DFT results

PBEsol predicts that C_i at the 52.2° Σ75 (3 -4 0)/(2 -11 10) asymmetric GB in RuAl (CsCl type) (site ranked 2 of 125 from the most stable by a learned potential, 0.75 solute atoms per nm²) (remark: not checked against measurements) has a segregation energy from its most stable site in bulk RuAl (negative if bound) of -1.44 eV.